First-principles data

Calculations on Y-doped antipolar orthorhombic Pbca HfO2 with 12.5% Y on the cation sites and 3.12% charge-compensating O vacancies on the O sites (clamped to the polar phase's (001) plane at +2% biaxial strain, in its own lowest orientation, one quasi-random Hf28Y4O62 cell) with DFT-LDA (remark: not checked against measurements) yield a minimum pseudocubic lattice parameter of 4.935 angstrom, a length of the middle pseudocubic axis of 5.117 angstrom and a max(apc, bpc, cpc) of 5.291 angstrom.
With TASK, we obtain for aluminum vacancy near the Al2O3/Al0.25Ga0.75N(0001) interface (4.1 Å into the Al0.25Ga0.75N from interface 2, the N face, (000-1), of Al0.25Ga0.75N against Al2O3, at a site bonded to 4 N) (remark: one site in one model; a metastable level in HSE06; the defect moves or rebonds away from this site; the same calculation in HSE06 missed its lab check) a Fermi level position above the Al0.25Ga0.75N VBM where the stable charge state changes between +3 and +2 of 0.53 eV.